rev-vdW-DF2 gives Mo((CH3)3CN)(N(CH3)2) adsorbed on Mo(110) a shortest bond from adsorbate Mo to surface Mo of 2.40 Å, a shortest bond from adsorbate N to surface Mo of 2.14 Å, a longest C-C bond length within the adsorbate of 1.54 Å, a Mo-C bond length within the adsorbate of 2.66 Å, a longest Mo-N bond length within the adsorbate of 2.17 Å and a longest C-N bond length within the adsorbate of 1.52 Å.
rev-vdW-DF2 gives MoO(OH)Cl adsorbed on Mo/N-terminated β-Mo2N(001) a shortest bond from adsorbate Mo to surface Mo of 2.57 Å, a shortest bond from adsorbate Cl to surface Mo of 2.49 Å, a shortest bond from adsorbate O to surface Mo of 2.02 Å, a Mo-Cl bond length within the adsorbate of 2.79 Å, a longest Mo-O bond length within the adsorbate of 2.06 Å and a O-H bond length within the adsorbate of 0.98 Å.